Computed values

Calculations on Hf2 Ni1 Pd3 (P4mm) with r2SCAN meta-GGA yield a wavelength at the reflectance minimum of 500 nm and a R at the reflectance dip of 37 %.
Calculations on Al1 Mn1 Rh2 (P4/mmm) with r2SCAN meta-GGA yield a wavelength at the reflectance minimum of 430 nm and a R at the reflectance dip of 43 %.
Calculations on LaNiGe3 (Cmmm) with r2SCAN meta-GGA yield a wavelength at the reflectance minimum of 430 nm and a R at the reflectance dip of 43 %.
With r2SCAN meta-GGA, we obtain for Y8P3S4 (C2/m) a wavelength at the reflectance minimum of 440 nm and a R at the reflectance dip of 21 %.
Calculations on LaIrSi (P63/mmc) with r2SCAN meta-GGA yield a wavelength at the reflectance minimum of 530 nm and a R at the reflectance dip of 43 %.
With r2SCAN meta-GGA, we obtain for Eu1 N1 Ni2 Si2 (I4/mmm) a wavelength at the reflectance minimum of 410 nm and a R at the reflectance dip of 28 %.
With r2SCAN meta-GGA, we obtain for Ca2Mn2N3 (C2/m) a wavelength at the reflectance minimum of 720 nm and a R at the reflectance dip of 36 %.
Calculations on Ga3 Pd2 Pt1 Sc3 (P6̄2m) with r2SCAN meta-GGA yield a wavelength at the reflectance minimum of 440 nm and a R at the reflectance dip of 44 %.